## ZrCpCl3 adsorbed on Si-terminated ZrSi2(021) (axes c < a < b)
rev-vdW-DF2 results
smallest bond length between Zr of the adsorbate and Si of the surface: 2.77 angstrom
shortest bond from adsorbate Zr to surface Zr: 3.61 angstrom
smallest bond length between Cl of the adsorbate and Zr of the surface: 2.66 angstrom
max. Zr-C bond length (adsorbate): 2.52 angstrom
carbon–carbon bond length in the adsorbate: 1.42 angstrom
max. Zr-Cl bond length (adsorbate): 2.55 angstrom